Calculated properties

Task: estimate the r2SCAN result for WAu9Sn2 (space group #1) (middle impurity pair) (remark: doubtful: the reference from which the result counts may be unsound).
Answer: pair interaction energy (negative = attractive) -0.158 eV

Task: estimate the PET-OMat-S (machine-learned potential) result for CoSi31 (space group #1) (distant dopant pair) (remark: doubtful: a label or description may not fit the structure that was computed).
Answer: pair interaction energy (negative = attractive) 0.196 eV

Q: What does r²SCAN+SOC give for Sr2TaNb4CO8 (space group #5) (distant dopant pair) (remark: doubtful: it includes the strain energy of another functional's geometry)?
A: The pair interaction energy (negative = attractive) is 0.195 eV.

Q: What does r²SCAN+D3(BJ)-ATM give for LuGaB2O5N (space group #1) (middle impurity pair) (remark: doubtful: it includes the strain energy of another functional's geometry)?
A: The pair interaction energy (negative = attractive) is 0.029 eV.

Q: What does SG4 give for Ba3AlSb2SO8 (space group #8) (middle impurity pair) (remark: doubtful: it includes the strain energy of another functional's geometry)?
A: The pair interaction energy (negative = attractive) is -0.973 eV.

Task: estimate the r²SCAN+rVV10 result for Sc25Cd2N27 (space group Immm) (close pair) (remark: doubtful: it includes the strain energy of another functional's geometry).
Answer: pair interaction energy (negative = attractive) 0.071 eV

Task: estimate the BEEF-vdW result for ordered In3Se3.5S0.5 (space group #12) (close dopant pair) (remark: doubtful: it includes the strain energy of another functional's geometry).
Answer: pair interaction energy (negative = attractive) -0.019 eV

Task: estimate the HSE06 result for Mg9Zr3Zn2Cu22 (space group #8) (close dopant pair) (remark: doubtful: it includes the strain energy of another functional's geometry).
Answer: pair interaction energy (negative = attractive) 0.030 eV

Task: estimate the r2SCAN result for Rh4LiSn7 (space group #1) (middle impurity pair) (remark: doubtful: the cell, or its vacuum, may be too small for this result).
Answer: pair interaction energy (negative = attractive) 0.109 eV

Task: estimate the PBEsol result for Mg12CSe11 (space group #1) (close dopant pair) (remark: doubtful: the cells may be in different spin or electronic states, so their differences needn't come from the stated change).
Answer: pair interaction energy (negative = attractive) -0.500 eV

Q: What does MS1 give for As14Au2Te19 (space group #1) (distant dopant pair) (remark: doubtful: it includes the strain energy of another functional's geometry)?
A: The pair interaction energy (negative = attractive) is -0.554 eV.

Q: What does r2SCAN give for Y4Zn2Ge2AsN7 (space group #8) (close dopant pair) (remark: doubtful: the reference from which the result counts may be unsound)?
A: The pair interaction energy (negative = attractive) is 4.128 eV.

Task: estimate the r²SCAN+D4 result for Li18Th9As16Se2 (space group C2/m) (middle pair) (remark: doubtful: it includes the strain energy of another functional's geometry).
Answer: pair interaction energy (negative = attractive) 0.096 eV

Q: What does PBEsol give for Sc3Ir6Al2Ga19 (space group #1) (distant dopant pair) (remark: doubtful: the cells may differ in a second way, such as a distortion that only some of them made, so their differences needn't come from the stated change)?
A: The pair interaction energy (negative = attractive) is -0.295 eV.

Q: What does r2SCAN give for Al21Si2P10As9 (space group #1) (middle impurity pair) (remark: doubtful)?
A: The pair interaction energy (negative = attractive) is -0.091 eV.

Task: estimate the r2SCAN result for HfIn7Bi8 (space group #5) (close dopant pair) (remark: doubtful: it includes the strain energy of another functional's geometry).
Answer: pair interaction energy (negative = attractive) 0.509 eV